Simulation summary

We ran WC on In$_{3}$SbP$_{2}$ in I$\bar{4}$m2 (biaxially strained by -1% in the (110) plane) and found that its elastic strain energy is 1.197 meV atom⁻¹ and its average in-plane stress (tensile positive) is -0.718 GPa. When zinc-blende BeSe (+3% shear, axes [110] and [001]) is calculated with GFN1-xTB (tight binding), the elastic strain energy is 4.199 meV atom⁻¹ and the shear stress is 2.631 GPa. We ran GFN1-xTB (tight binding) on In4AsN3 in P-43m (+0.75% uniaxial strain along [001]) and found that its elastic strain energy is 0.166 meV atom⁻¹ and its uniaxial stress (tension positive) is 0.392 GPa. We ran MACE-MPA-0 (machine-learned potential) on Ir$_{3}$RuO$_{8}$ in R$\bar{3}$ (biaxially strained by -1.6% in the (0001) plane) and found that its elastic strain energy is 7.701 meV atom⁻¹ and its average in-plane stress (tensile positive) is -7.811 GPa. We ran DFT-PBEsol on Co$_{2}$RhRu in P3m1 (under biaxial strain of +1.5% in the (0001) plane, other dimensions fixed) (remark: doubtful) and found that its elastic strain energy is 10.34 meV atom⁻¹. When GaIn$_{3}$Sc$_{2}$N$_{6}$ in P4mm (+2.4% [001] uniaxial strain, lateral dimensions fixed) is calculated with DFT-PBE, the elastic strain energy is 4.625 meV atom⁻¹ and the uniaxial stress (tension positive) is 5.019 GPa. When arsenopyrite (FeAsS) (biaxially strained by +2% in the (100) plane) is calculated with PET-MAD-S 1.6 (machine-learned potential), the elastic strain energy is 12.91 meV atom⁻¹ and the average in-plane stress (tensile positive) is 6.940 GPa. We ran DFT-PBEsol on Ti$_{2}$ZrBa$_{3}$O$_{9}$ in Amm2 (biaxially strained by -1% in the (001) plane) and found that its elastic strain energy is 2.965 meV atom⁻¹ and its average in-plane stress (tensile positive) is -3.611 GPa. We ran PBE+D3 on elpasolite AlNaK$_{2}$F$_{6}$ (biaxially strained by +2% in the (110) plane) and found that its elastic strain energy is 2.345 meV atom⁻¹ and its average in-plane stress (tensile positive) is 1.669 GPa. We ran MACE-MPA-0 (machine-learned potential) on Mg$_{2}$AsI in R3m (uniaxial strain ε = +1.5% along [11$\bar{2}$0]) and found that its elastic strain energy is 0.914 meV atom⁻¹ and its uniaxial stress (tension positive) is 0.606 GPa. When MoWS$_{2}$Se$_{2}$ in P$\bar{6}$m2 (under biaxial strain of +3% in the (0001) plane, other dimensions fixed) is calculated with GFN1-xTB (tight binding) (remark: doubtful: it relaxed to a cell whose proportions differ from the given one's by over 8%), the elastic strain energy is 19.08 meV atom⁻¹ and the average in-plane stress (tensile positive) is 5.293 GPa. We ran PET-OMat-S (machine-learned potential) on L10 AuAg (uniaxial strain ε = +1% along [100]) and found that its elastic strain energy is 0.306 meV atom⁻¹ and its uniaxial stress (tension positive) is 0.520 GPa. When ZrHfO$_{4}$ in P2$_{1}$/m (+2.25% shear, axes [100] and [010]) is calculated with SevenNet-l3i5 (machine-learned potential), the elastic strain energy is 0.892 meV atom⁻¹ and the shear stress is 1.099 GPa. When Ga$_{2}$AsSb in Pmm2 (biaxially strained by +2% in the (001) plane) is calculated with DFT-PBE, the elastic strain energy is 5.568 meV atom⁻¹ and the average in-plane stress (tensile positive) is 1.653 GPa. We ran SevenNet-l3i5 (machine-learned potential) on Ge$_{2}$N$_{2}$O in Cmc2$_{1}$ (biaxially strained by -1.2% in the (100) plane) and found that its elastic strain energy is 2.310 meV atom⁻¹ and its average in-plane stress (tensile positive) is -2.160 GPa. When hexagonal AlGaIn₂O₆ in P-6m2 (-0.5% (0001) biaxial strain) is calculated with MACE-MPA-0 (machine-learned potential), the elastic strain energy is 0.539 meV atom⁻¹ and the average in-plane stress (tensile positive) is -1.500 GPa. We ran GFN1-xTB (tight binding) on Ti$_{2}$CN in Pmm2 (+1.6% [010] uniaxial strain, lateral dimensions fixed) and found that its elastic strain energy is 3.080 meV atom⁻¹ and its uniaxial stress (tension positive) is 5.737 GPa. We ran PET-OMat-S (machine-learned potential) on LaIr3GeSi in P6/mmm (-4.5% biaxial strain in the (0001) plane, other dimensions held) and found that its elastic strain energy is 103.4 meV atom⁻¹ and its average in-plane stress (tensile positive) is -23.83 GPa. When Al$_{3}$NiRu$_{2}$ in Cmmm (biaxially strained by -0.75% in the (001) plane) is calculated with DFT-PBEsol, the elastic strain energy is 1.807 meV atom⁻¹ and the average in-plane stress (tensile positive) is -2.849 GPa. When trigonal Mo₂SSeTe₂ in P3m1 (+0.75% (0001) biaxial strain) is calculated with SevenNet-0+D3(BJ) (machine-learned potential), the elastic strain energy is 1.446 meV atom⁻¹ and the average in-plane stress (tensile positive) is 1.425 GPa. When zinc-blende GaN in F$\bar{4}$3m (biaxially strained by +0.8% in the (001) plane) is calculated with GFN1-xTB (tight binding), the elastic strain energy is 0.770 meV atom⁻¹ and the average in-plane stress (tensile positive) is 1.175 GPa. When SiO2 in P6422 (-0.8% biaxial strain in the (0001) plane) is calculated with Vashishta (force field), the elastic strain energy is 0.443 meV atom⁻¹ and the average in-plane stress (tensile positive) is -0.674 GPa. We ran MACE-MPA-0 (machine-learned potential) on brookite TiO2 in Pbca (+2.4% biaxial strain in the (001) plane, other dimensions held) and found that its elastic strain energy is 16.42 meV atom⁻¹ and its average in-plane stress (tensile positive) is 9.336 GPa. We ran GFN1-xTB (tight binding) on VTiCN in P4/mmm (uniaxial strain ε = +3% along [001]) and found that its elastic strain energy is 8.224 meV atom⁻¹ and its uniaxial stress (tension positive) is 8.985 GPa. When PdNi in R-3m (-1% uniaxial strain along [11-20]) is calculated with MEAM (force field), the elastic strain energy is 0.774 meV atom⁻¹ and the uniaxial stress (tension positive) is -1.928 GPa. We ran SevenNet-l3i5 (machine-learned potential) on a two-dimensional (2D) nanosheet of VTe$_{2}$ (biaxially strained in plane by +2%) and found that its elastic strain energy is 3.851 meV atom⁻¹ and its mean in-plane stress (σ$_{xx}$ + σ$_{yy}$)/2 (negative in compression) is 0.739 N/m. We ran PET-OMat-S (machine-learned potential) on TlMo$_{3}$Te$_{3}$ in P6$_{3}$/m (uniaxial strain ε = +1.5% along [11$\bar{2}$0]) and found that its elastic strain energy is 0.507 meV atom⁻¹ and its uniaxial stress (tension positive) is 0.382 GPa. We ran DFT-PBEsol on zircon-type YPO$_{4}$ (+4.5% shear, axes [100] and [001]) and found that its elastic strain energy is 5.489 meV atom⁻¹ and its shear stress is 3.291 GPa. When B1 CeTe (under biaxial strain of +1.5% in the (001) plane, other dimensions fixed) is calculated with CHGNet 0.3.0 (machine-learned potential), the elastic strain energy is 5.445 meV atom⁻¹ and the average in-plane stress (tensile positive) is 1.674 GPa. When SnAg$_{2}$Au$_{3}$ in C2/m (biaxially strained by -2.4% in the (001) plane) is calculated with DFT (LDA) (remark: doubtful), the elastic strain energy is 16.70 meV atom⁻¹. We ran MACE-MPA-0 (machine-learned potential) on a sheet of HfZrSnSe6 (+1.5% biaxial strain in its plane) and found that its elastic strain energy is 4.149 meV atom⁻¹ and its mean in-plane stress (σ$_{xx}$ + σ$_{yy}$)/2 (negative in compression) is 0.996 N/m. When Hg2STe in P3m1 (-2% uniaxial strain along [0001]) is calculated with DFT-PBE, the elastic strain energy is 2.160 meV atom⁻¹ and the uniaxial stress (tension positive) is -1.068 GPa.